OH-terminated m-HfO₂(001) (7.6 bridging OH nm⁻²), N atom (bonded to 2 C, and to Hf of the surface) of intact adsorbed pyridine, coverage 0.95 × 10¹⁴ cm⁻²
functional: PBEsol ΔSCF on r2SCAN+rVV10 geometries
remark: its lab check passed, but had no case like this
N 1s binding energy (referenced to the vacuum level of the adsorbate-free surface, calibrated to one measured line): 404.98 eV

adsorbate-free β-Si₃N₄(101̄0), surface N atom (bonded to 4 Si; 1.9 Å below the adsorbate-free surface's top heavy atom; one of 3 alike) beside intact adsorbed SiMe3(NMe2), coverage 0.76 × 10¹⁴ cm⁻²
functional: PBEsol ΔSCF on r2SCAN+rVV10 geometries
remark: its lab check passed, but had no case like this; a bond of the surface opens
N 1s binding energy (referenced to the vacuum level of the adsorbate-free surface, calibrated to one measured line): 404.19 eV
ΔE_B(N 1s) relative to the substrate line: 0.53 eV

a-SiO₂ with OH coverage of 4.1 nm⁻², N atom (in C6H18N3Ta; bonded to 2 C and Ta; one of 3 alike) of the adsorbed product of the step O-H* + O-Ta(NMe2)4* → (O)2Ta(NMe2)3* + HNMe2 (earlier: Ta(NMe2)5 binds at O-H and loses NMe2 as HNMe2), coverage 0.69 × 10¹⁴ cm⁻²
functional: PBEsol ΔSCF on r2SCAN+rVV10 geometries
remark: its lab check passed, but had no case like this; one small patch, and a learned potential made the glass; the surface is metastable, as it has a lower form; the product may have lower forms
N 1s binding energy (referenced to the vacuum level of the adsorbate-free surface, calibrated to one measured line): 403.86 eV

hydroxylated α-Al₂O₃(0001) (15.3 bridging OH/nm²), N atom (in C4H13AlNO; bonded to 3 C and Al) of the adsorbed product of the step O-AlH2(NEtMe2)* + H2O → O-AlH(OH)(NEtMe2)* + H2 (earlier: AlH3(NEtMe2) binds at O-H and loses H as H2), coverage 0.73 × 10¹⁴ cm⁻²
functional: PBEsol ΔSCF on r2SCAN+rVV10 geometries
remark: its lab check passed, but had no case like this; the product may have lower forms
N 1s binding energy (referenced to the vacuum level of the adsorbate-free surface, calibrated to one measured line): 404.29 eV